DFT results

NiSi2 (#225), random substitution of silicon by fluorine, 18% of Si sites, equivalent to 12.1 per 100 total lattice sites by GGA-PBEsol (remark: the lattice partly rebuilt itself on relaxing; not fully relaxed) → minimum interatomic distance r_min for F-F pairs 2.31 Å, shortest F–Ni distance 1.82 Å, shortest F–Si distance 1.61 Å, minimum interatomic distance r_min for Ni-Ni pairs 2.71 Å, shortest Ni–Si distance 2.08 Å, minimum interatomic distance r_min for Si-Si pairs 2.40 Å